Calculated properties

Q: What does PBE give for a (101)-oriented surface of B2 Ir2 Zn1 [I4/mmm] (11.6 Å film)?
A: The surface energy is 2.15 J/m2.

Task: estimate the PBEsol result for a neutral Se vacancy in NiSe [R3m] (30-atom cell, Se-rich).
Answer: defect formation energy 2.19 eV

Task: estimate the PBE0@PBE result for a (001)-oriented surface of Ag1 O4 Re1 [I4_1/a] (11.6 Å film).
Answer: calculated band gap 4.49 eV

Task: estimate the PBEsol result for Sb substituting for Ge in SiGe [Imm2] (under +1.2% of biaxial strain in the (110) plane, 1 in 16).
Answer: lattice constant a 3.927 Å, lattice constant b 3.963 Å, lattice constant c 5.604 Å, mean distance from the doped site to its 4 nearest neighbours 2.583 Å and change in volume per atom 0.357 %

Task: estimate the PBEsol result for a substitutional P impurity at the Se site (P_Se) in Mn2 S1 Se1 [R-3m] (1 in 7).
Answer: lattice constant a 3.628 Å, lattice constant c 17.49 Å, mean distance from the doped site to its 6 nearest neighbours 2.389 Å and change in volume per atom -2.713 %

Task: estimate the PBE result for neutral Ru on the Ni site (Ru_Ni) in Ge2 Ni1 Pd2 Ru1 [P-4m2] (24-atom cell).
Answer: density of states within about 0.4 eV of the Fermi level 0.773 states/eV per atom

Task: estimate the PBEsol result for a (010)-oriented surface of Sb4 Se3 Te3 [C2/m] (8.3 Å film).
Answer: mean distance to the nearest neighbour 2.673 Å, distance between the film's outermost nuclei 8.202 Å and shortest distance between two atoms 2.557 Å

Task: estimate the PBE+D3(BJ) result for Hf1 S3 Se1 Zr1 [P3m1].
Answer: lattice constant a 3.644 Å and lattice constant c 11.64 Å

Q: What does HSE06@PBE give for a nanosheet of Cl1 F4 Ge4 N1 [Cm] (2 layers) (remark: doubtful)?
A: The ionization energy is 4.70 eV.

Task: estimate the PBE0@PBE result for the (11-20) surface of wurtzite GaN [P63mc] (4.8 Å film).
Answer: ionization energy 6.84 eV
Experiment gives GaN (P63mc) an ionisation energy of 7.5 eV (p-type; sum of electron affinity and band gap).

Q: What does LDA give for a (110)-oriented surface of Cr1 S2 [I-42d] (5.4 Å film) (remark: doubtful: the cells may differ in a second way, such as a distortion that only some of them made, so their differences needn't come from the stated change)?
A: The density of states within about 0.2 eV of the Fermi level is 0.428 states/eV per atom, the spin polarisation near the Fermi level is 45.21 % and the largest spin moment on one atom is 1.746 μB.

Task: estimate the r²SCAN result for a substitutional In impurity at the Si site (In_Si) in beta-Si3N4 (16.7% In).
Answer: lattice constant c 2.958 Å, mean distance from the doped site to its 4 nearest neighbours 2.036 Å and change in volume per atom 8.914 %